Ta9Si2As4 [I-42m] by a learned potential, on a structure that the potential relaxed and DFT didn't => mean atomic volume of the structure optimised with a machine-learned potential and not with DFT 16.43 Å3/atom, MLFF formation energy E_form of the MLFF-optimised structure without DFT re-optimisation -0.522 eV per atom, MLIP energy above competing phases (MLIP-relaxed structure, no DFT relaxation) 102 meV atom⁻¹
Pd₈ZnSr₇F₄₈ [P1̄] by a learned potential, on a structure that the potential relaxed and DFT didn't => mean atomic volume of the structure optimised with a machine-learned potential and not with DFT 14.23 Å3/atom, MLFF formation energy E_form of the MLFF-optimised structure without DFT re-optimisation -2.326 eV per atom, MLIP energy above competing phases (MLIP-relaxed structure, no DFT relaxation) 37 meV atom⁻¹
ScTe₃ [P31m] by a learned potential, on a structure that the potential relaxed and DFT didn't => mean atomic volume of the structure optimised with a machine-learned potential and not with DFT 30.00 Å3/atom, MLFF formation energy E_form of the MLFF-optimised structure without DFT re-optimisation -0.761 eV per atom, MLIP energy above competing phases (MLIP-relaxed structure, no DFT relaxation) 122 meV atom⁻¹
HfGaOSe₂ [P3m1] by a learned potential, on a structure that the potential relaxed and DFT didn't => mean atomic volume of the structure optimised with a machine-learned potential and not with DFT 20.25 Å3/atom, MLFF formation energy E_form of the MLFF-optimised structure without DFT re-optimisation -1.875 eV per atom, MLIP energy above competing phases (MLIP-relaxed structure, no DFT relaxation) 50 meV atom⁻¹
Ca10NdPd10F63 [P3] by a learned potential, on a structure that the potential relaxed and DFT didn't => mean atomic volume of the structure optimised with a machine-learned potential and not with DFT 14.03 Å3/atom, MLFF formation energy E_form of the MLFF-optimised structure without DFT re-optimisation -2.470 eV per atom, MLIP energy above competing phases (MLIP-relaxed structure, no DFT relaxation) 20 meV atom⁻¹
Nb16Si15C [Pmm2] by a learned potential, on a structure that the potential relaxed and DFT didn't => mean atomic volume of the structure optimised with a machine-learned potential and not with DFT 15.10 Å3/atom, MLFF formation energy E_form of the MLFF-optimised structure without DFT re-optimisation -0.544 eV per atom, MLIP energy above competing phases (MLIP-relaxed structure, no DFT relaxation) 121 meV atom⁻¹
Sn₇V₁₂HfCsSb₇ [P6̄m2] by a learned potential, on a structure that the potential relaxed and DFT didn't => mean atomic volume of the structure optimised with a machine-learned potential and not with DFT 21.00 Å3/atom, MLFF formation energy E_form of the MLFF-optimised structure without DFT re-optimisation -0.291 eV per atom, MLIP energy above competing phases (MLIP-relaxed structure, no DFT relaxation) 9 meV atom⁻¹
GaZn₈Au₁₂Pd₁₂Ca₆Ba₆ [Pm3̄m] by a learned potential, on a structure that the potential relaxed and DFT didn't => mean atomic volume of the structure optimised with a machine-learned potential and not with DFT 20.79 Å3/atom, MLFF formation energy E_form of the MLFF-optimised structure without DFT re-optimisation -0.579 eV per atom, MLIP energy above competing phases (MLIP-relaxed structure, no DFT relaxation) 110 meV atom⁻¹
Li2MnHfO4 [P41] by a learned potential, on a structure that the potential relaxed and DFT didn't => mean atomic volume of the structure optimised with a machine-learned potential and not with DFT 10.42 Å3/atom, MLFF formation energy E_form of the MLFF-optimised structure without DFT re-optimisation -2.792 eV per atom, MLIP energy above competing phases (MLIP-relaxed structure, no DFT relaxation) 44 meV atom⁻¹
K16Mo7O29 [P1] by a learned potential, on a structure that the potential relaxed and DFT didn't => mean atomic volume of the structure optimised with a machine-learned potential and not with DFT 19.08 Å3/atom, MLFF formation energy E_form of the MLFF-optimised structure without DFT re-optimisation -2.136 eV per atom, MLIP energy above competing phases (MLIP-relaxed structure, no DFT relaxation) 52 meV atom⁻¹
MgRb₂Br₂Cl₂ [I4/mmm] by a learned potential, on a structure that the potential relaxed and DFT didn't => mean atomic volume of the structure optimised with a machine-learned potential and not with DFT 31.46 Å3/atom, MLFF formation energy E_form of the MLFF-optimised structure without DFT re-optimisation -2.059 eV per atom, MLIP energy above competing phases (MLIP-relaxed structure, no DFT relaxation) 68 meV atom⁻¹
Pd₃Zr₃Sb₄ [I4̄3d] by a learned potential, on a structure that the potential relaxed and DFT didn't => mean atomic volume of the structure optimised with a machine-learned potential and not with DFT 20.31 Å3/atom, MLFF formation energy E_form of the MLFF-optimised structure without DFT re-optimisation -0.814 eV per atom, MLIP energy above competing phases (MLIP-relaxed structure, no DFT relaxation) 2 meV atom⁻¹
Ta₂BiS₄ [R32] by a learned potential, on a structure that the potential relaxed and DFT didn't => mean atomic volume of the structure optimised with a machine-learned potential and not with DFT 20.51 Å3/atom, MLFF formation energy E_form of the MLFF-optimised structure without DFT re-optimisation -1.024 eV per atom, MLIP energy above competing phases (MLIP-relaxed structure, no DFT relaxation) 33 meV atom⁻¹
Be₇C₂N₂ [P4̄m2] by a learned potential, on a structure that the potential relaxed and DFT didn't => mean atomic volume of the structure optimised with a machine-learned potential and not with DFT 6.72 Å3/atom, MLFF formation energy E_form of the MLFF-optimised structure without DFT re-optimisation -0.701 eV per atom, MLIP energy above competing phases (MLIP-relaxed structure, no DFT relaxation) 48 meV atom⁻¹
Ca5La4Ge10 [Cmmm] by a learned potential, on a structure that the potential relaxed and DFT didn't => mean atomic volume of the structure optimised with a machine-learned potential and not with DFT 25.12 Å3/atom, MLFF formation energy E_form of the MLFF-optimised structure without DFT re-optimisation -0.727 eV per atom, MLIP energy above competing phases (MLIP-relaxed structure, no DFT relaxation) 52 meV atom⁻¹
Ge2Nb9Se3S3 [P-62m] by a learned potential, on a structure that the potential relaxed and DFT didn't => mean atomic volume of the structure optimised with a machine-learned potential and not with DFT 18.52 Å3/atom, MLFF formation energy E_form of the MLFF-optimised structure without DFT re-optimisation -0.829 eV per atom, MLIP energy above competing phases (MLIP-relaxed structure, no DFT relaxation) 80 meV atom⁻¹
LuTe₃ [P3m1] by a learned potential, on a structure that the potential relaxed and DFT didn't => mean atomic volume of the structure optimised with a machine-learned potential and not with DFT 32.25 Å3/atom, MLFF formation energy E_form of the MLFF-optimised structure without DFT re-optimisation -0.746 eV per atom, MLIP energy above competing phases (MLIP-relaxed structure, no DFT relaxation) 243 meV atom⁻¹
WTeO₆ [R3̄] by a learned potential, on a structure that the potential relaxed and DFT didn't => mean atomic volume of the structure optimised with a machine-learned potential and not with DFT 11.77 Å3/atom, MLFF formation energy E_form of the MLFF-optimised structure without DFT re-optimisation -1.563 eV per atom, MLIP energy above competing phases (MLIP-relaxed structure, no DFT relaxation) 41 meV atom⁻¹
LiMgZr2Pd2 [P4mm] by a learned potential, on a structure that the potential relaxed and DFT didn't => mean atomic volume of the structure optimised with a machine-learned potential and not with DFT 17.56 Å3/atom, MLFF formation energy E_form of the MLFF-optimised structure without DFT re-optimisation -0.511 eV per atom, MLIP energy above competing phases (MLIP-relaxed structure, no DFT relaxation) -1 meV atom⁻¹
NiZrSi₂Te [P4/nmm] by a learned potential, on a structure that the potential relaxed and DFT didn't => mean atomic volume of the structure optimised with a machine-learned potential and not with DFT 17.63 Å3/atom, MLFF formation energy E_form of the MLFF-optimised structure without DFT re-optimisation -0.452 eV per atom, MLIP energy above competing phases (MLIP-relaxed structure, no DFT relaxation) 278 meV atom⁻¹
BaMn₄FeGe₂Bi [P4/mmm] by a learned potential, on a structure that the potential relaxed and DFT didn't => mean atomic volume of the structure optimised with a machine-learned potential and not with DFT 19.70 Å3/atom, MLFF formation energy E_form of the MLFF-optimised structure without DFT re-optimisation -0.224 eV per atom, MLIP energy above competing phases (MLIP-relaxed structure, no DFT relaxation) 116 meV atom⁻¹
Na14Cd3Sb4O20 [P1] by a learned potential, on a structure that the potential relaxed and DFT didn't => mean atomic volume of the structure optimised with a machine-learned potential and not with DFT 12.07 Å3/atom, MLFF formation energy E_form of the MLFF-optimised structure without DFT re-optimisation -1.786 eV per atom, MLIP energy above competing phases (MLIP-relaxed structure, no DFT relaxation) 15 meV atom⁻¹
SnZn₃Ni₄ [C2/m] by a learned potential, on a structure that the potential relaxed and DFT didn't => mean atomic volume of the structure optimised with a machine-learned potential and not with DFT 12.67 Å3/atom, MLFF formation energy E_form of the MLFF-optimised structure without DFT re-optimisation -0.263 eV per atom, MLIP energy above competing phases (MLIP-relaxed structure, no DFT relaxation) 33 meV atom⁻¹
Ni₆VHf [Pmm2] by a learned potential, on a structure that the potential relaxed and DFT didn't => mean atomic volume of the structure optimised with a machine-learned potential and not with DFT 11.94 Å3/atom, MLFF formation energy E_form of the MLFF-optimised structure without DFT re-optimisation -0.316 eV per atom, MLIP energy above competing phases (MLIP-relaxed structure, no DFT relaxation) 58 meV atom⁻¹
MgTiO2 [R3m] by a learned potential, on a structure that the potential relaxed and DFT didn't => mean atomic volume of the structure optimised with a machine-learned potential and not with DFT 9.32 Å3/atom, MLFF formation energy E_form of the MLFF-optimised structure without DFT re-optimisation -2.836 eV per atom, MLIP energy above competing phases (MLIP-relaxed structure, no DFT relaxation) 106 meV atom⁻¹
Ta3WNi2 [Fmm2] by a learned potential, on a structure that the potential relaxed and DFT didn't => mean atomic volume of the structure optimised with a machine-learned potential and not with DFT 15.05 Å3/atom, MLFF formation energy E_form of the MLFF-optimised structure without DFT re-optimisation -0.139 eV per atom, MLIP energy above competing phases (MLIP-relaxed structure, no DFT relaxation) 73 meV atom⁻¹
RuCoSiP [Pmn2₁] by a learned potential, on a structure that the potential relaxed and DFT didn't => mean atomic volume of the structure optimised with a machine-learned potential and not with DFT 12.35 Å3/atom, MLFF formation energy E_form of the MLFF-optimised structure without DFT re-optimisation -0.592 eV per atom, MLIP energy above competing phases (MLIP-relaxed structure, no DFT relaxation) 32 meV atom⁻¹
Mg4Ti3O10 [I41/a] by a learned potential, on a structure that the potential relaxed and DFT didn't => mean atomic volume of the structure optimised with a machine-learned potential and not with DFT 10.94 Å3/atom, MLFF formation energy E_form of the MLFF-optimised structure without DFT re-optimisation -3.183 eV per atom, MLIP energy above competing phases (MLIP-relaxed structure, no DFT relaxation) 59 meV atom⁻¹
SnAg₈Pt₇ [R3̄m] by a learned potential, on a structure that the potential relaxed and DFT didn't => mean atomic volume of the structure optimised with a machine-learned potential and not with DFT 15.87 Å3/atom, MLFF formation energy E_form of the MLFF-optimised structure without DFT re-optimisation -0.093 eV per atom, MLIP energy above competing phases (MLIP-relaxed structure, no DFT relaxation) 33 meV atom⁻¹
Al₁₆InNi₃₁TaHf₁₅ [Pm] by a learned potential, on a structure that the potential relaxed and DFT didn't => mean atomic volume of the structure optimised with a machine-learned potential and not with DFT 14.01 Å3/atom, MLFF formation energy E_form of the MLFF-optimised structure without DFT re-optimisation -0.595 eV per atom, MLIP energy above competing phases (MLIP-relaxed structure, no DFT relaxation) 40 meV atom⁻¹
VNbCSe₂ [P3m1] by a learned potential, on a structure that the potential relaxed and DFT didn't => mean atomic volume of the structure optimised with a machine-learned potential and not with DFT 15.91 Å3/atom, MLFF formation energy E_form of the MLFF-optimised structure without DFT re-optimisation -0.785 eV per atom, MLIP energy above competing phases (MLIP-relaxed structure, no DFT relaxation) 73 meV atom⁻¹
SnCdCu₂Te₄ [P2₁] by a learned potential, on a structure that the potential relaxed and DFT didn't => mean atomic volume of the structure optimised with a machine-learned potential and not with DFT 29.02 Å3/atom, MLFF formation energy E_form of the MLFF-optimised structure without DFT re-optimisation -0.223 eV per atom, MLIP energy above competing phases (MLIP-relaxed structure, no DFT relaxation) 59 meV atom⁻¹